Crystal, Case, Method, Remark, ¹¹⁵In quadrupolar coupling constant C_Q [MHz]
amorphous In-Ga oxide (In:Ga = 1:1), "In atom (bonded to 6 O at 2.14 to 2.32 Å), defect-free, quenched sample 8", r2SCAN with semicore states, "such values missed their lab check, which had only other elements; a learned potential made the glass", 139